DFT results

Calculations on the point defect Co(Hf) in monoclinic hafnium(IV) oxide in P21/c (charge 0, spin 5/2, about C1 symmetry, nucleus: Co with 6 O at 1.85 to 2.14 Å, part of the defect and with the most spin) with DD-PBE0 on HSE06 geometries (remark: transition-metal guests' couplings missed their lab check; a lower, rearranged state exists; the orbital term is left out, and may be large) yield a ⁵⁹Co isotropic hyperfine parameter a of -132 MHz and an anisotropic ⁵⁹Co hyperfine parameter b (A∥ = a + 2b) of 35.5 MHz. Calculations on the point defect Co(Si) in 4H-carborundum (4H polytype, charge 0, spin 1/2, on the hexagonal site of Si, about Cs symmetry, nucleus: Co with 4 C at 1.92 to 1.96 Å, part of the defect and with the most spin) with r²SCAN on HSE06 geometries (remark: transition-metal guests' couplings missed their lab check; may be spin-contaminated; the orbital term is left out, and may be large; in a test radical the isotropic part was over 25% off the all-electron value) yield a ⁵⁹Co isotropic hyperfine parameter a of -60.7 MHz and an anisotropic ⁵⁹Co hyperfine parameter b (A∥ = a + 2b) of 94.6 MHz. Calculations on Co(i)-C(Si) in diamond cubic elemental silicon (charge 0, spin 1/2, about C2v symmetry, nucleus: Co with 9 Si at 2.34 to 2.66 Å, part of the defect and with the most spin) with DD-PBE0 on HSE06 geometries (remark: transition-metal guests' couplings missed their lab check; the orbital term is left out, and may be large) yield a ⁵⁹Co isotropic hyperfine parameter a of -158 MHz and an anisotropic ⁵⁹Co hyperfine parameter b (A∥ = a + 2b) of -128 MHz.